Computed values

Q: What does r²SCAN ΔSCF give for a Ga atom (with a share of the trapped electrons; neighbours O at 1.88, 1.93 and 1.94 Å; nearest metal Zn at 2.40 Å; 1.53 Å from the defect) at an O vacancy holding one H (charge -1; as H on metal; the missing O was bonded to 2 In and 1 Zn; nearest metals Zn at 1.4 Å, Ga at 1.5 Å, In at 2.4 Å, Zn at 2.9 Å and Zn at 3.5 Å) in melt-quenched amorphous InGaZnO₄ (quench rate 3 K/ps) (remark: not checked against measurements; a learned potential made the glass; metals trap two of the electrons, and in HSE06 such forms are almost never as stable as charge +1; without the cell's charged background, about 0.2 eV higher per unit of positive charge)?
A: The Ga 2p BE shift vs. mean Ga BE of the defect-free film is -0.37 eV.